Ga<sub>6</sub>Se<sub>5</sub>S (No. 156), P = 6 GPa | evGW@r2SCAN | calculated band-gap energy: 1.70 eV
Cs<sub>2</sub>CdHgSb<sub>2</sub> (No. 187), constrained to the Rb<sub>2</sub>CdHgSb<sub>2</sub> lattice | HSE06 | calculated band-gap energy: 0.00 eV
CaMg<sub>2</sub>Sb<sub>2</sub> (No. 164), +1.5% strain applied along the [11-20] axis | PBEsol | calculated band-gap energy: 0.53 eV
Ba2Ta2O7 (Imma), +3.6% shear strain between [001] and [010] | evGW0@r2SCAN | calculated band-gap energy: 4.81 eV